{"compound": "an extra W atom in amorphous Zr2Al2O7", "system": "charge +4, mean over cells' lowest sites", "method": "DFT (r2SCAN)", "remark": "this method missed its lab check; a learned potential made the glass", "shortest interatomic distance from W [Å]": 1.94}
{"compound": "an extra W atom in amorphous SiO2 of ordinary density, built by bond switching", "system": "charge +2, mean over cells' lowest sites", "method": "DFT (r2SCAN)", "remark": "this method missed its lab check; the glass is a bond-switching model", "shortest interatomic distance from W [Å]": 2.16}
{"compound": "an extra W atom in hydrogenated amorphous silicon carbonitride (SiCN:H) with 39% H", "system": "charge 0, mean over cells' lowest sites", "method": "DFT (r2SCAN)", "remark": "this method missed its lab check; the glass is a bond-switching model", "shortest interatomic distance from W [Å]": 1.70}
{"compound": "interstitial W in a-SiCN:H with 21 at.% H", "system": "charge state q = +4, lowest-energy site per supercell, averaged over supercells", "method": "DFT (r2SCAN)", "remark": "this method missed its lab check; the glass is a bond-switching model; the guest binds to a flaw of the glass in some cells", "shortest interatomic distance from W [Å]": 1.82}